Compound  Space group  Case  Theory  Result
cubic WCo3  Pm-3n  non-spin-polarized  DFT-HSE06  DOS within ~0.2 eV of E_F 0.769 states/eV per atom
trigonal InSbSSe2  P3m1  ε = +1% along [11-20], all other strain components zero  PET-OMAD-S+D3(BJ) (machine-learned potential)  strain-induced change in total energy 0.707 meV atom⁻¹; uniaxial normal stress (compression negative) 0.948 GPa
rhombohedral Ru3Te2  R32  -  SCAN  volume 19.1 Å3/atom
TiTe  P-6m2  -  OFR2  enthalpy of formation -0.70 eV atom⁻¹